DFT results

formula  space group  method  remark  bulk-to-shear modulus ratio  longitudinal wave velocity [km s⁻¹]  shear-wave speed cs [km s⁻¹]  average sound velocity [km s⁻¹]  θD [K]  minimum lattice thermal conductivity [W/m·K]  lab value
Sr3Ni4As4  Immm, orthorhombic  DFT (r2SCAN)  metallic, and in good metals electrons carry most of the heat  1.93  4.66  2.58  2.87  318  0.76  -
FeVSe2  P-4m2, tetragonal  r2SCAN+rVV10  metallic, and in good metals electrons carry most of the heat  1.52  3.24  1.92  2.12  230  0.52  -
HfOsGe  P-62m  DFT (r2SCAN)  metallic, and in good metals electrons carry most of the heat  2.04  4.96  2.70  3.02  354  0.90  -
BaCaNi4Ge2  P-6m2, hexagonal  DFT (r2SCAN)  metallic, and in good metals electrons carry most of the heat  2.42  4.48  2.31  2.59  289  0.71  -
Nb2PdTe4  C2/m  DFT (r2SCAN)  metallic, and in good metals electrons carry most of the heat  2.73  3.71  1.84  2.07  213  0.49  -
ZrNb3B4  Pmm2, orthorhombic  DFT (r2SCAN)  metallic, and in good metals electrons carry most of the heat  1.29  8.30  5.12  5.65  736  2.0  -
CaZnIn  Pnma, orthorhombic  DFT (r2SCAN)  metallic, and in good metals electrons carry most of the heat  1.48  4.26  2.54  2.81  291  0.63  -
CaAs2P  P-1, triclinic  DFT (r2SCAN)  -  1.80  4.53  2.56  2.85  300  0.67  -
La6P3TeS2  C2/m, monoclinic  r2SCAN+rVV10  metallic, and in good metals electrons carry most of the heat  1.77  4.91  2.79  3.10  304  0.63  -
Zr2PdPt3Si4  P-4m2, tetragonal  DFT (r2SCAN)  metallic, and in good metals electrons carry most of the heat  4.78  4.89  1.98  2.24  264  0.77  -
Sb2Te5  C2/m  r2SCAN+rVV10  -  1.42  1.95  1.18  1.30  114  0.21  -
Ba12Au6Sn  Im-3, cubic  DFT (r2SCAN)  metallic, and in good metals electrons carry most of the heat  2.17  2.16  1.15  1.29  111  0.21  -
HfNbZn2  P4/mmm, tetragonal  DFT (r2SCAN)  metallic, and in good metals electrons carry most of the heat  2.17  4.67  2.49  2.79  324  0.82  -
GaZr5S8  C2/m, monoclinic  DFT (r2SCAN)  metallic, and in good metals electrons carry most of the heat  1.86  4.67  2.61  2.91  309  0.70  -
Ta5Ga3  I4/mcm, tetragonal  DFT (r2SCAN)  metallic, and in good metals electrons carry most of the heat  1.81  4.98  2.81  3.12  364  0.90  -
Cu2AlBSe4  I-4, tetragonal  DFT (r2SCAN)  -  2.07  5.12  2.78  3.10  344  0.83  -
La3Ru2Zn9  Immm, orthorhombic  DFT (r2SCAN)  metallic, and in good metals electrons carry most of the heat  2.55  3.82  1.94  2.17  243  0.60  -
Ca2PtGa3  P63/mmc, hexagonal  DFT (r2SCAN)  metallic, and in good metals electrons carry most of the heat  1.52  4.64  2.74  3.04  338  0.79  -
Ti3Mo2Ga  P4/mmm, tetragonal  DFT (r2SCAN)  metallic, and in good metals electrons carry most of the heat  4.11  5.41  2.32  2.62  311  0.89  -
HgV2O6  Pbca  DFT (r2SCAN)  -  2.18  5.14  2.74  3.06  401  1.1  -
ScTiCu4  P4/mmm  DFT (r2SCAN)  metallic, and in good metals electrons carry most of the heat  2.54  5.40  2.74  3.07  380  1.0  -
Sn2TeS  R-3m  r2SCAN+rVV10  metallic, and in good metals electrons carry most of the heat  1.68  3.98  2.29  2.54  250  0.52  -
ε-FeSi  P213  DFT (r2SCAN)  -  1.47  7.70  4.60  5.09  682  1.9  Debye temperature 680 K (B20, from elastic constants)
VCoRhPt  Pmmm  DFT (r2SCAN)  metallic, and in good metals electrons carry most of the heat  1.67  5.46  3.15  3.50  439  1.2  -